Calculated properties

compound, symmetry, case, functional, remark, result
Ag3Ni2Y3, P-62m, under biaxial strain of +2% in the (0001) plane, DFT-r2SCAN, "doubtful: the average over energy may be far from the value at the Fermi level itself, and can even change the other way", mean density of states in a window of roughly ±0.2 eV centred on EF 0.718 states/eV per atom
TaSiC2, P-4m2, using the TiSiC2 cell parameters, vdW-DF2, -, mean density of states in a window of roughly ±0.2 eV centred on EF 0.591 states/eV per atom; Fermi velocity averaged over the Fermi surface 3.731 10⁵ m/s
Ni3Cr2, I4/mmm, using the Cr2Rh3 cell parameters, DFT-PBEsol, -, mean density of states in a window of roughly ±0.2 eV centred on EF 1.506 states/eV per atom
VRu2TiN4, P3m1, -, rSCAN, "doubtful: the average over energy may be far from the value at the Fermi level itself, and can even change the other way", mean density of states in a window of roughly ±0.2 eV centred on EF 0.385 states/eV per atom
NiMo2, I4/mcm, using the Nb2Ni cell parameters, DFT-PBEsol, -, mean density of states in a window of roughly ±0.2 eV centred on EF 1.137 states/eV per atom
PdIrFe4Si2, P-4m2, -, DFT-PBEsol, -, mean density of states in a window of roughly ±0.2 eV centred on EF 0.678 states/eV per atom; spin polarization ratio near the Fermi energy -26.36 %; largest local spin magnetic moment μ_spin 2.701 Bohr magnetons; mL (most magnetic element) 0.043 Bohr magnetons
ScHfFeGe2, C2/m, -, DFT-HSE06, -, mean density of states in a window of roughly ±0.2 eV centred on EF 0.435 states/eV per atom
Sr2Co2CuO5, Amm2, on the lattice of Ca2Co2CuO5, DFT-r2SCAN, -, mean density of states in a window of roughly ±0.2 eV centred on EF 0.238 states/eV per atom; spin polarization ratio near the Fermi energy -47.99 %; largest local spin magnetic moment μ_spin 2.297 Bohr magnetons
Bi3S4, R-3m, -1.6% biaxial strain in the (0001) plane, rVV10, -, mean density of states in a window of roughly ±0.2 eV centred on EF 0.370 states/eV per atom; average in-plane stress (tensile positive) -1.167 GPa
Al6CuAg2, Immm, -, DFT-PBEsol, -, mean density of states in a window of roughly ±0.2 eV centred on EF 0.295 states/eV per atom
GaRu2YC, Cmcm, -, rVV10+U+SOC, -, mean density of states in a window of roughly ±0.2 eV centred on EF 0.850 states/eV per atom
Ni4Pd5, Immm, +2% axial strain along [100] at fixed cross-section, DFT-PBEsol, -, mean density of states in a window of roughly ±0.2 eV centred on EF 1.623 states/eV per atom; spin polarization ratio near the Fermi energy -75.27 %; largest local spin magnetic moment μ_spin 0.810 Bohr magnetons; total energy per atom referenced to zero strain 4.663 meV per atom; uniaxial stress σ (positive in tension) 5.669 GPa